First-principles data

When a polar Pca2_1 Hf0.5Zr0.5O2(001) slab between the (110) faces of two tungsten electrodes shorted together (8 cation planes thick, ordered alloy, bcc W strained to fit the film, abrupt single-domain model, polarization counted from cubic fluorite, with 1/6 O added for each outermost cation at its top interface, at the bottom electrode) is calculated with TASK on r²SCAN+rVV10 geometries (remark: the same calculation in r2SCAN+rVV10 missed its lab check; includes any change in the interface's bonding), the electron barrier change ΔΦn upon polarization switching (away from the electrode minus toward it) is -0.32 eV.
We ran LDA on r²SCAN+rVV10 geometries on a wurtzite Al0.67Sc0.33N(0001) film sandwiched between two Al(111) electrodes under short-circuit boundary conditions (8 cation planes thick, ordered alloy with zigzag chains of the rarer cation, fcc Al strained to fit the film, abrupt single-domain model, with 1/3 N removed and 1/3 O added for each outermost cation at its top interface, at the top electrode) (remark: the same calculation in r2SCAN+rVV10 missed its lab check; an electrode reconstructed; a band edge may be pinned at the Fermi level; includes any change in the interface's bonding) and found that its electron barrier change ΔΦn upon polarization switching (away from the electrode minus toward it) is 0.37 eV.
We ran r²SCAN+rVV10 on a wurtzite AlN(0001) film sandwiched between two Ta(110) electrodes under short-circuit boundary conditions (8 cation planes thick, bcc Ta strained to fit the film, abrupt single-domain model) (remark: this method missed its lab check; includes any change in the interface's bonding) and found that its electron barrier change ΔΦn upon polarization switching (away from the electrode minus toward it) is -0.67 eV, its change in electron Schottky barrier height on polarization reversal, scaled to a thick film (P away from minus toward the electrode) is -0.65 eV and its effective electrode screening length (λ_eff) is -0.021 Å.
We ran r²SCAN+rVV10 on a polar Pca2_1 Hf0.5Zr0.5O2(001) slab between the (110) faces of two molybdenum electrodes shorted together (8 cation planes thick, ordered alloy, bcc Mo strained to fit the film, abrupt single-domain model, polarization counted from cubic fluorite, with Ta in place of all the outermost cations and 1/2 O added for each outermost cation at its top interface, at the bottom electrode) (remark: this method missed its lab check; includes any change in the interface's bonding) and found that its electron barrier change ΔΦn upon polarization switching (away from the electrode minus toward it) is 0.16 eV, its change in electron Schottky barrier height on polarization reversal, scaled to a thick film (P away from minus toward the electrode) is 0.18 eV and its effective electrode screening length (λ_eff) is 0.015 Å.
We ran LDA on r²SCAN+rVV10 geometries on a shorted capacitor of wurtzite AlN (0001) between Cr(110) electrodes (8 cation planes thick, bcc Cr strained to fit the film, abrupt single-domain model) (remark: the same calculation in r2SCAN+rVV10 missed its lab check; includes any change in the interface's bonding) and found that its electron barrier change ΔΦn upon polarization switching (away from the electrode minus toward it) is -0.71 eV.
We ran PBEsol with a finer k-mesh on r²SCAN+rVV10 geometries on tetragonal-phase (P4mm) PbTiO3(001) with RuO2-terminated SrRuO3(001) top and bottom contacts shorted together (17 cation planes thick, ending in PbO, cubic perovskite SrRuO3 strained to fit the film, abrupt single-domain model, with Sr in place of all the outermost cations at its top interface, at the bottom electrode) (remark: the same calculation in r2SCAN+rVV10 missed its lab check; carriers spilled into the film in r2SCAN+rVV10, so barriers and fields reflect a pinned band edge, not the interface; sensitive to spin; a band edge is near the Fermi level in r2SCAN+rVV10, so carriers may spill into the film; includes any change in the interface's bonding) and found that its electron barrier change ΔΦn upon polarization switching (away from the electrode minus toward it) is 0.88 eV.
When tetragonal-phase (P4mm) BaTiO3(001) with SrO-terminated SrRuO3(001) top and bottom contacts shorted together (17 cation planes thick, ending in TiO2, cubic perovskite SrRuO3 strained to fit the film, abrupt single-domain model) is calculated with PBEsol on r²SCAN+rVV10 geometries (remark: the same calculation in r2SCAN+rVV10 missed its lab check; a band edge may be pinned at the Fermi level; includes any change in the interface's bonding), the electron barrier change ΔΦn upon polarization switching (away from the electrode minus toward it) is 0.64 eV.
We ran RPBE on r²SCAN+rVV10 geometries on a short-circuited Rh(001)/Hf0.5Zr0.5O2(001)/Rh(001) capacitor with the film in the ferroelectric Pca2_1 phase (8 cation planes thick, ordered alloy, fcc Rh strained to fit the film, abrupt single-domain model, polarization counted from cubic fluorite) (remark: the same calculation in r2SCAN+rVV10 missed its lab check; the electrode is strained by up to 6.2%; an electrode reconstructed; includes any change in the interface's bonding) and found that its electron barrier change ΔΦn upon polarization switching (away from the electrode minus toward it) is -0.37 eV.
We ran r²SCAN+rVV10 on a short-circuited ZrN(111)/Al0.67Sc0.33N(0001)/ZrN(111) capacitor with a wurtzite film and Zr-terminated electrodes (8 cation planes thick, ordered alloy with zigzag chains of the rarer cation, rock-salt ZrN strained to fit the film, abrupt single-domain model) (remark: this method missed its lab check; includes any change in the interface's bonding) and found that its electron barrier change ΔΦn upon polarization switching (away from the electrode minus toward it) is 0.44 eV, its change in electron Schottky barrier height on polarization reversal, scaled to a thick film (P away from minus toward the electrode) is 0.45 eV and its effective electrode screening length (λ_eff) is 0.019 Å.
We ran r²SCAN+rVV10 on a short-circuited TaN(111)/Zn0.67Mg0.33O(0001)/TaN(111) capacitor with a wurtzite film and N-terminated electrodes (8 cation planes thick, ordered alloy with zigzag chains of the rarer cation, rock-salt TaN strained to fit the film, abrupt single-domain model) (remark: this method missed its lab check; an electrode reconstructed; sensitive to the k-mesh; carriers spilled into the film in r2SCAN+rVV10, so barriers and fields reflect a pinned band edge, not the interface; includes any change in the interface's bonding) and found that its electron barrier change ΔΦn upon polarization switching (away from the electrode minus toward it) is -0.59 eV, its change in electron Schottky barrier height on polarization reversal, scaled to a thick film (P away from minus toward the electrode) is -0.57 eV and its effective electrode screening length (λ_eff) is -0.031 Å.
We ran spin-polarized r²SCAN+rVV10 on geometries relaxed without spin on a shorted capacitor of tetragonal (P4mm) PbZr0.5Ti0.5O3 (001) between SrO-ended SrNbO3(001) electrodes (17 cation planes thick, ending in (Zr,Ti)O2, ordered alloy, cubic perovskite SrNbO3 strained to fit the film, abrupt single-domain model) (remark: the same calculation in r2SCAN+rVV10 missed its lab check; sensitive to the k-mesh; carriers spilled into the film in r2SCAN+rVV10, so barriers and fields reflect a pinned band edge, not the interface; includes any change in the interface's bonding) and found that its electron barrier change ΔΦn upon polarization switching (away from the electrode minus toward it) is 0.75 eV.
We ran RPBE on r²SCAN+rVV10 geometries on a shorted capacitor of wurtzite Al0.67Sc0.33N (0001) on Ti-ended TiN(111) and under Ru(0001) (8 cation planes thick, ordered alloy with zigzag chains of the rarer cation, rock-salt TiN and hcp Ru strained to fit the film, abrupt single-domain model, at the bottom electrode) (remark: the same calculation in r2SCAN+rVV10 missed its lab check; the bottom electrode is strained by up to 5.6%; includes any change in the interface's bonding) and found that its electron barrier change ΔΦn upon polarization switching (away from the electrode minus toward it) is -0.94 eV.
We ran TASK on r²SCAN+rVV10 geometries on (001)-oriented polar orthorhombic Hf0.5Zr0.5O2 (space group Pca2_1) between short-circuited titanium-terminated TiN(111) electrodes (8 cation planes thick, ordered alloy, rock-salt TiN strained to fit the film, abrupt single-domain model, polarization counted from cubic fluorite, with 1 O added for each outermost cation at its top interface, at the top electrode) (remark: the same calculation in r2SCAN+rVV10 missed its lab check; a band edge is near the Fermi level in r2SCAN+rVV10, so carriers may spill into the film; includes any change in the interface's bonding) and found that its electron barrier change ΔΦn upon polarization switching (away from the electrode minus toward it) is 1.42 eV.
We ran TASK on r²SCAN+rVV10 geometries on a short-circuited TiC(111)/AlN(0001)/TiC(111) capacitor with a wurtzite film and Ti-terminated electrodes (8 cation planes thick, rock-salt TiC strained to fit the film, abrupt single-domain model) (remark: the same calculation in r2SCAN+rVV10 missed its lab check; includes any change in the interface's bonding) and found that its electron barrier change ΔΦn upon polarization switching (away from the electrode minus toward it) is -0.97 eV.
We ran PBEsol with a finer k-mesh on r²SCAN+rVV10 geometries on a short-circuited TaC(111)/Al0.67Sc0.33N(0001)/TaC(111) capacitor with a wurtzite film and Ta-terminated electrodes (8 cation planes thick, ordered alloy with zigzag chains of the rarer cation, rock-salt TaC strained to fit the film, abrupt single-domain model) (remark: the same calculation in r2SCAN+rVV10 missed its lab check; carriers spilled into the film in r2SCAN+rVV10, so barriers and fields reflect a pinned band edge, not the interface; includes any change in the interface's bonding) and found that its electron barrier change ΔΦn upon polarization switching (away from the electrode minus toward it) is 1.13 eV.
When a shorted capacitor of wurtzite Al0.67Sc0.33N (0001) on Pt(111) and under Al(111) (8 cation planes thick, ordered alloy with zigzag chains of the rarer cation, fcc Pt and fcc Al strained to fit the film, abrupt single-domain model, at the bottom electrode) is calculated with r²SCAN+rVV10 (remark: this method missed its lab check; an electrode reconstructed; includes any change in the interface's bonding), the electron barrier change ΔΦn upon polarization switching (away from the electrode minus toward it) is -0.53 eV, the change in electron Schottky barrier height on polarization reversal, scaled to a thick film (P away from minus toward the electrode) is -0.52 eV and the effective electrode screening length (λ_eff) is -0.022 Å.
We ran PBEsol on r²SCAN+rVV10 geometries on tetragonal-phase (P4mm) PbTiO3(001) with VO2-terminated SrVO3(001) top and bottom contacts shorted together (17 cation planes thick, ending in PbO, cubic perovskite SrVO3 strained to fit the film, abrupt single-domain model) (remark: the same calculation in r2SCAN+rVV10 missed its lab check; carriers spilled into the film in r2SCAN+rVV10, so barriers and fields reflect a pinned band edge, not the interface; includes any change in the interface's bonding) and found that its electron barrier change ΔΦn upon polarization switching (away from the electrode minus toward it) is 0.97 eV.
We ran TASK on r²SCAN+rVV10 geometries on a shorted capacitor of wurtzite AlN (0001) between Pt(111) electrodes (8 cation planes thick, fcc Pt strained to fit the film, abrupt single-domain model) (remark: the same calculation in r2SCAN+rVV10 missed its lab check; an electrode reconstructed; includes any change in the interface's bonding) and found that its electron barrier change ΔΦn upon polarization switching (away from the electrode minus toward it) is 0.00 eV.
We ran r²SCAN+rVV10 on a short-circuited SrVO3(001)/ZrO2(001)/SrVO3(001) capacitor with a polar Pca2_1 film and SrO-terminated electrodes (8 cation planes thick, cubic perovskite SrVO3 strained to fit the film, abrupt single-domain model, polarization counted from cubic fluorite) (remark: this method missed its lab check; the electrode is strained by up to 6.3%; sensitive to spin; includes any change in the interface's bonding) and found that its electron barrier change ΔΦn upon polarization switching (away from the electrode minus toward it) is -0.21 eV, its change in electron Schottky barrier height on polarization reversal, scaled to a thick film (P away from minus toward the electrode) is -0.19 eV and its effective electrode screening length (λ_eff) is -0.015 Å.
When FE BaTiO3 (tetragonal, P4mm, (001) orientation) contacted on both sides by VN(001) electrodes shorted together (17 cation planes thick, ending in TiO2, rock-salt VN strained to fit the film, abrupt single-domain model) is calculated with RPBE on r²SCAN+rVV10 geometries (remark: the same calculation in r2SCAN+rVV10 missed its lab check; carriers spilled into the film in r2SCAN+rVV10, so barriers and fields reflect a pinned band edge, not the interface; includes any change in the interface's bonding), the electron barrier change ΔΦn upon polarization switching (away from the electrode minus toward it) is 0.10 eV.
When a tetragonal P4mm BaTiO3(001) ferroelectric capacitor with Pt(001) electrodes under short-circuit boundary conditions (17 cation planes thick, ending in BaO, at -2% biaxial strain, fcc Pt strained to fit the film, abrupt single-domain model) is calculated with LDA on r²SCAN+rVV10 geometries (remark: the same calculation in r2SCAN+rVV10 missed its lab check; a band edge may be pinned at the Fermi level; includes any change in the interface's bonding), the electron barrier change ΔΦn upon polarization switching (away from the electrode minus toward it) is -0.39 eV.
When tetragonal-phase (P4mm) BaTiO3(001) with SrO-terminated SrIrO3(001) top and bottom contacts shorted together (17 cation planes thick, ending in TiO2, cubic perovskite SrIrO3 strained to fit the film, abrupt single-domain model) is calculated with spin-polarized r²SCAN+rVV10 on geometries relaxed without spin (remark: the same calculation in r2SCAN+rVV10 missed its lab check; includes any change in the interface's bonding), the electron barrier change ΔΦn upon polarization switching (away from the electrode minus toward it) is 0.64 eV.
When a PbTiO3(001) thin-film capacitor (polar tetragonal P4mm phase) with Ni-terminated NiAl(001) electrodes at zero bias (short circuit) (17 cation planes thick, ending in TiO2, CsCl-type NiAl strained to fit the film, abrupt single-domain model) is calculated with PBEsol with a finer k-mesh on r²SCAN+rVV10 geometries (remark: the same calculation in r2SCAN+rVV10 missed its lab check; carriers spilled into the film in r2SCAN+rVV10, so barriers and fields reflect a pinned band edge, not the interface; includes any change in the interface's bonding), the electron barrier change ΔΦn upon polarization switching (away from the electrode minus toward it) is 0.98 eV.
We ran RPBE on r²SCAN+rVV10 geometries on a short-circuited TiN(111)/Al0.67Sc0.33N(0001)/TiN(111) capacitor with a wurtzite film and Ti-terminated electrodes (6 cation planes thick, ordered alloy with zigzag chains of the rarer cation, rock-salt TiN strained to fit the film, abrupt single-domain model) (remark: the same calculation in r2SCAN+rVV10 missed its lab check; the electrode is strained by up to 5.6%; the film is so thin that its interfaces distort its middle; includes any change in the interface's bonding) and found that its electron barrier change ΔΦn upon polarization switching (away from the electrode minus toward it) is -1.30 eV.
We ran LDA on r²SCAN+rVV10 geometries on a shorted capacitor of wurtzite Al0.67Sc0.33N (0001) between SrO-ended SrNbO3(001) electrodes (8 cation planes thick, ordered alloy with zigzag chains of the rarer cation, cubic perovskite SrNbO3 strained to fit the film, abrupt single-domain model) (remark: the same calculation in r2SCAN+rVV10 missed its lab check; an electrode reconstructed; carriers spilled into the film in r2SCAN+rVV10, so barriers and fields reflect a pinned band edge, not the interface; includes any change in the interface's bonding) and found that its electron barrier change ΔΦn upon polarization switching (away from the electrode minus toward it) is 2.09 eV.
We ran r²SCAN+rVV10 on a shorted capacitor of polar (Pca21) Hf0.5Zr0.5O2 (001) between CoAl(110) electrodes (8 cation planes thick, ordered alloy, CsCl-type CoAl strained to fit the film, abrupt single-domain model, polarization counted from cubic fluorite) (remark: this method missed its lab check; the electrode is strained by up to 6.9%; sensitive to spin; includes any change in the interface's bonding) and found that its electron barrier change ΔΦn upon polarization switching (away from the electrode minus toward it) is -0.85 eV, its change in electron Schottky barrier height on polarization reversal, scaled to a thick film (P away from minus toward the electrode) is -0.69 eV and its effective electrode screening length (λ_eff) is -0.056 Å.
We ran TASK on r²SCAN+rVV10 geometries on a tetragonal P4mm PbZr0.5Ti0.5O3(001) ferroelectric capacitor with Pt(001) electrodes under short-circuit boundary conditions (17 cation planes thick, ending in (Zr,Ti)O2, ordered alloy, fcc Pt strained to fit the film, abrupt single-domain model) (remark: the same calculation in r2SCAN+rVV10 missed its lab check; includes any change in the interface's bonding) and found that its electron barrier change ΔΦn upon polarization switching (away from the electrode minus toward it) is 0.51 eV.
When a shorted AlN thin-film capacitor (wurtzite structure, (0001) orientation) with ZrB2(0001) electrodes terminated by boron (8 cation planes thick, AlB2-type ZrB2 strained to fit the film, abrupt single-domain model) is calculated with TASK on r²SCAN+rVV10 geometries (remark: the same calculation in r2SCAN+rVV10 missed its lab check; includes any change in the interface's bonding), the electron barrier change ΔΦn upon polarization switching (away from the electrode minus toward it) is -1.54 eV.
We ran PBEsol on r²SCAN+rVV10 geometries on a shorted capacitor of polar (Pca21) HfO2 (111) between Al(111) electrodes (6 cation planes thick, fcc Al strained to fit the film, abrupt single-domain model, polarization counted from cubic fluorite) (remark: the same calculation in r2SCAN+rVV10 missed its lab check; includes any change in the interface's bonding) and found that its electron barrier change ΔΦn upon polarization switching (away from the electrode minus toward it) is -0.16 eV.
We ran TASK on r²SCAN+rVV10 geometries on a shorted capacitor of polar (Pca21) ZrO2 (001) between Zr-ended ZrN(111) electrodes (8 cation planes thick, rock-salt ZrN strained to fit the film, abrupt single-domain model, polarization counted from cubic fluorite) (remark: the same calculation in r2SCAN+rVV10 missed its lab check; the electrode is strained by up to 6.2%; a band edge is near the Fermi level in r2SCAN+rVV10, so carriers may spill into the film; includes any change in the interface's bonding) and found that its electron barrier change ΔΦn upon polarization switching (away from the electrode minus toward it) is 0.62 eV.
When a tetragonal P4mm KNbO3(001) ferroelectric capacitor with Ag(001) electrodes under short-circuit boundary conditions (17 cation planes thick, ending in KO, fcc Ag strained to fit the film, abrupt single-domain model) is calculated with r²SCAN+rVV10 (remark: this method missed its lab check; sensitive to the k-mesh; carriers spilled into the film in r2SCAN+rVV10, so barriers and fields reflect a pinned band edge, not the interface; includes any change in the interface's bonding), the electron barrier change ΔΦn upon polarization switching (away from the electrode minus toward it) is 0.89 eV, the change in electron Schottky barrier height on polarization reversal, scaled to a thick film (P away from minus toward the electrode) is 1.72 eV and the effective electrode screening length (λ_eff) is 0.201 Å.
We ran r²SCAN+rVV10 on a shorted capacitor of wurtzite AlN (0001) between Nb-ended NbN(111) electrodes (8 cation planes thick, rock-salt NbN strained to fit the film, abrupt single-domain model) (remark: this method missed its lab check; an electrode reconstructed; includes any change in the interface's bonding) and found that its electron barrier change ΔΦn upon polarization switching (away from the electrode minus toward it) is 0.53 eV, its change in electron Schottky barrier height on polarization reversal, scaled to a thick film (P away from minus toward the electrode) is 0.54 eV and its effective electrode screening length (λ_eff) is 0.018 Å.